DFT results

formula	symmetry	theory	remark	result
LiSrSb	P6$_3$/mmc, No. 194	GGA-PBEsol	-	imaginary refractive index (193 nm) 1.847
CaHgF$_4$	P4/mmm, No. 123	AK13	-	imaginary refractive index (193 nm) 0.451; polarization-averaged long-wavelength refractive index 1.587; refractive index difference n$_e$ − n$_o$ -0.021
SrHfIrAl	F-43m, No. 216	GGA-PBEsol	-	imaginary refractive index (193 nm) 2.295; refractive index difference n$_e$ − n$_o$ 0.000
CsRbMgSe$_2$	I-4m2, No. 119	GGA-PBEsol	-	imaginary refractive index (193 nm) 1.273
Sr$_3$Lu$_2$O$_5$Te	P4/mmm, No. 123	GGA-PBEsol	-	imaginary refractive index (193 nm) 1.452
Li$_2$SrPbAs$_2$	P-3m1, No. 164	GGA-PBEsol	-	imaginary refractive index (193 nm) 1.900
2H-YCuO$_2$	-	HSE	doubtful: two programs disagree under PBEsol	imaginary refractive index (193 nm) 0.614